DFT results

Sc2Mg2Ru [I4/mmm]; r2SCAN; G-modulus: 38 GPa; tensile modulus: 96 GPa
lutetium gold germanide LuAuGe [#186]; r2SCAN; G-modulus: 49 GPa; tensile modulus: 127 GPa
zirconium iridium phosphide ZrIrP [#62]; r2SCAN; G-modulus: 110 GPa; tensile modulus: 284 GPa
LiNiSb2 [P-3m1]; r2SCAN; G-modulus: 30 GPa; tensile modulus: 75 GPa
SrPd₄Pb₂ intermetallic [#140]; r2SCAN; G-modulus: 18 GPa; tensile modulus: 51 GPa
Pd₄Pt₄Cd intermetallic [#139]; r2SCAN; G-modulus: 62 GPa; tensile modulus: 170 GPa
nickel copper silicide Ni₄Cu₃Si [#139]; r2SCAN; G-modulus: 69 GPa; tensile modulus: 186 GPa
scandium platinum silicide ScPtSi [#62]; PBEsol; G-modulus: 65 GPa; tensile modulus: 171 GPa
magnesium ruthenium oxide Mg₃Ru₂O₇ [#36]; r2SCAN; G-modulus: 74 GPa; tensile modulus: 196 GPa
tungsten nickel boride W₂Ni₂₁B₆ [#225]; r2SCAN; G-modulus: 105 GPa; tensile modulus: 278 GPa
Ba3BiO6 [P21/c]; r2SCAN; G-modulus: 27 GPa; tensile modulus: 73 GPa
titanium antimonide Ti₅Sb₃ [#62]; PBEsol; G-modulus: 50 GPa; tensile modulus: 132 GPa
Zr₄C₃N [#166]; r2SCAN; G-modulus: 181 GPa; tensile modulus: 432 GPa
iron niobium sulfide FeNbS₃ [#11]; r2SCAN+rVV10; G-modulus: 25 GPa; tensile modulus: 61 GPa
InWO4 [P-1]; r2SCAN+rVV10; G-modulus: 79 GPa; tensile modulus: 208 GPa
SiTe [#160]; r2SCAN+rVV10; G-modulus: 39 GPa; tensile modulus: 89 GPa